Calculated properties

Calculations on Ge1 O4 Pb2 [Fddd, #70] with HSE06 hybrid DFT yield a computed bandgap energy of 3.15 eV. With HSE06 hybrid DFT, we obtain for a (100)-oriented slab of Au1 Cu1 Zr1 (about 8 Å thick, with titanium in place of the outermost gold) a computed bandgap energy of 0.00 eV. Calculations on Ge3 Si3 V1 W2(110) surface [I4mm, #107] (d_slab = 4.6 Å) with GAM yield a work function Φ of 4.30 eV. With DFT-LDA, we obtain for B4 Ca1 Sc1(11-20) surface [P6/mmm, #191] (d_slab = 6.3 Å) a work function Φ of 3.19 eV. Calculations on a neutral Fe vacancy in CaFeSn3 [I4mm] (25-atom cell, from the pure elements) with DFT-LDA (remark: doubtful: it includes the strain energy of another functional's geometry) yield a formation enthalpy of 0.07 eV. With DFT (PBEsol), we obtain for Al4 Mn1 Pt2(0001) surface [R-3m, #166] (d_slab = 13.5 Å) a work function Φ of 4.41 eV. Calculations on neutral interstitial H (H_i) in Ge1 Ni8 [I4/mmm, #139] (27-atom cell, Ge-rich growth conditions) with DFT (PBEsol) yield a formation enthalpy of -0.24 eV. Calculations on Ca1 Ge2 Pd1 [Cmcm, #63] with r2SCAN meta-GGA yield a density of 6.327 g/cm^3, an average nearest-neighbor distance of 2.699 Å, a cell parameter a of 4.370 Å, a lattice parameter b of 10.59 Å, a unit cell dimension c of 6.619 Å and an average distance from Ge to its 12 nearest neighbors of 3.033 Å. With r2SCAN meta-GGA, we obtain for Pb substituting for Al (site 6 of 6) in Al8P7As [Amm2] (1 in 16) a cell parameter a of 3.927 Å, a lattice parameter b of 7.839 Å, a unit cell dimension c of 22.20 Å, a mean dopant–neighbour distance over the 4 closest atoms of 2.677 Å and a relative change in volume per atom of 2.526 %. With PET-OMat-S (machine-learned potential), we obtain for As1 Be4 N6 Sb1 [Cm, #8] a bulk modulus B0 of 169 GPa. With HSE06 hybrid DFT, we obtain for Au1 Ba1 Ca1 Cl1 O2 [P2/m, #10] a density of 5.416 g/cm^3, an average nearest-neighbor distance of 2.324 Å, a cell parameter a of 7.061 Å, a lattice parameter b of 4.005 Å, a unit cell dimension c of 9.856 Å and a ∠(a, c) of the conventional cell of 103.6 °. Calculations on ordered In0.2Al0.8As0.2Sb0.8 [Imm2, #44] with r2SCAN+D3(BJ) (remark: doubtful: it includes the strain energy of another functional's geometry) yield an enthalpy of formation of -0.27 eV atom⁻¹. With r2SCAN+D3(BJ), we obtain for a neutral Zr vacancy (VZr) (site 3 of 3) in P2 S4 Zr5 [R-3m, #166] (relative to the pure elements, supercell of 33 atoms) a formation enthalpy of 5.77 eV. With r2SCAN meta-GGA, we obtain for N3 Ta1 Zn2(100) surface [Cmc21, #36] (d_slab = 9.7 Å) a specific surface energy of 1.12 J m⁻². Calculations on α-VIr(100) surface [Cmmm, #65] (d_slab = 8.6 Å) with HSE06 hybrid DFT (remark: doubtful: it includes the strain energy of another functional's geometry) yield a specific surface energy of 3.71 J m⁻². With HLE17, we obtain for a substitutional Re impurity at the In site (ReIn) in orthorhombic LaInO3 [Pnma, #62] (1 of 8 replaced) a net spin magnetisation per cell of 2 μ_B. With DFT (PBEsol), we obtain for the (100) surface of Ni4Au2Sn7 [C2/m] (13.2 Å film) a near-Fermi-level density of states (DOS, window half-width ≈ 0.2 eV) of 0.463 states/eV per atom. Calculations on a neutral Si-on-Rh antisite defect (SiRh) in Rh2 Si2 Yb1 [I4/mmm, #139] (calculated in a cell of 25 atoms) with DFT (PBEsol) yield a near-Fermi-level density of states (DOS, window half-width ≈ 0.4 eV) of 2.452 states/eV per atom. With DFT (PBEsol), we obtain for Ca2 O4 Zr1(100) surface [Pbam, #55] (d_slab = 5.7 Å) an electron affinity χ of 3.01 eV. With DFT-LDA, we obtain for Au4 Cu1 Pd3(010) surface [C2/m, #12] (d_slab = 4.0 Å) a work function Φ of 5.52 eV. With r2SCAN meta-GGA, we obtain for Hf2 Mn1 Rh1(110) surface [Fm-3m, #225] (d_slab = 6.7 Å) a work function Φ of 4.16 eV. Calculations on Cr1 Rh2(10-10) surface [P63/mmc, #194] (d_slab = 4.6 Å) with PBEsol+DMFT yield a max. long-lived d moment (PM state) of 1.584 μ_B, a highest instantaneous on-site magnetic moment of the d electrons of 2.621 μ_B and a m*/m_band of 1.905. With DFT-LDA, we obtain for a neutral Co vacancy (VCo) (6-fold site) in Co5 Ni1 Se8 [I-4m2, #119] (relative to the pure elements, supercell of 28 atoms) (remark: doubtful: it includes the strain energy of another functional's geometry) a formation enthalpy of 1.68 eV. With r2SCAN+rVV10, we obtain for Fe substituting for Co (site 2 of 3) in VCo7 [P-6m2] (1 in 21) (remark: doubtful) a near-Fermi-level density of states (DOS, window half-width ≈ 0.4 eV) of 0.816 states/eV per atom, a DOS spin polarization near EF of -61.52 %, a net spin magnetisation per cell of 27.74 μ_B and a largest single-site spin moment (m_max) of 2.698 μ_B.